Computed values

FeMnB2 (Pmn21) / PET-OMat-S (machine-learned potential) / Debye temperature from elastic constants 784.9 K
MoS2, sheet, two layers, turned 180°, S over a hollow / rSCAN / electron affinity (EA) 4.31 eV
C15 ZrFe$_2$ / LDA (VWN) / DOS within ~0.4 eV of E$_F$ 1.082 states/eV per atom / spin polarization ratio near the Fermi energy -15.56 % / largest on-site spin moment 1.572 μ_B; vs observed: ordered moment 1.56 μB (MgCu2 type, for Fe)
vanadium(IV) telluride, 2D form, double layer, interlayer rotation 180°, Te–Te eclipsed across the interface / LDA (VWN) / DOS within ~0.2 eV of E$_F$ 0.836 states/eV per atom / spin polarization ratio near the Fermi energy -10.59 % / largest on-site spin moment 0.308 μ_B
Al1 Ga2 In1 Sb4 (P3m1, trigonal), (2,2) superlattice / DFT (PBE) / volume 31.7 Å³/atom
Sn2Ge2SSe2Te (Pm), 4 + 4 superlattice / rev-vdW-DF2 / calculated E$_{gap}$ 0.30 eV
PtAu (#65), superlattice, 3/3 stacking / EAM (force field) / volume 16.4 Å³/atom
PtSSe, 2D form / DFT-LDA (remark: doubtful: it includes the strain energy of another functional's geometry) / E$_f$ -0.37 eV atom⁻¹
Sn$_2$S$_3$Se (#156) / PBE+D3(BJ) / calculated E$_{gap}$ 0.61 eV
ZrHfTiPdSi$_4$ (#6), superlattice, 2/2 stacking / DFT-LDA / DOS within ~0.4 eV of E$_F$ 0.551 states/eV per atom
tetragonal BaTiO3 (P4mm) / DFT (PBE) (remark: doubtful) / orientationally averaged effective hole mass (harmonic average) 1.244 m_e
Cd2SSe (P63mc) / Stillinger-Weber (force field) / volume 26.2 Å³/atom
OsAsP (#10), superlattice, 1/1 stacking / DFT (PBEsol) / E$_f$ -0.38 eV atom⁻¹
Zn$_2$SSe (#156) / DFT (r2SCAN) / volume 21.1 Å³/atom
plumbous chloride, 2D form, double layer, interlayer rotation 180°, Cl–Cl eclipsed across the interface / DFT (PBEsol) / ionization potential (IP) 7.34 eV
PbSb$_2$Te$_4$, 2D form, 2L, θ = 180°, Te atop Sb / HSEsol (remark: doubtful: the run may have ended in a false, metastable or unconverged electronic or spin state) / electron affinity (EA) 4.36 eV
stannic sulfide, 2D form, bilayer, parallel stacking, S over Sn / DFT-LDA / interlayer binding energy E$_b$ of the two sheets 0.147 J/m²
Al$_2$SeS, 2D form, untwisted bilayer, Se facing a hollow of the other layer / hybrid DFT (HSE06) (remark: doubtful) / ionization potential (IP) 6.39 eV
MoSeTe, 2D form / hybrid DFT (HSE06) / calculated E$_{gap}$ 1.86 eV
WS2, sheet / DFT-LDA / ionization potential (IP) 5.95 eV
Nb2CN (R-3m) / DFT (r2SCAN) / D$_{calc}$ 7.995 g/cm³ / mean nearest-neighbour distance 2.209 Å / unit-cell parameter a 3.144 Å / cell parameter along the c axis 30.83 Å / mean interatomic distance between niobium and its 6 nearest neighbouring atoms 2.224 Å
cubic barium lead oxide (#221) / DFT (PBE) (remark: doubtful) / DOS within ~0.4 eV of E$_F$ 0.134 states/eV per atom
SnGeSi4 (I-4m2), 1 + 1 superlattice / GFN1-xTB (tight binding) / volume 23.8 Å³/atom
SnPbZrRuO$_6$ (#160), superlattice, 2/2 stacking / DFT-LDA (remark: doubtful: it includes the strain energy of another functional's geometry) / E$_f$ -2.07 eV atom⁻¹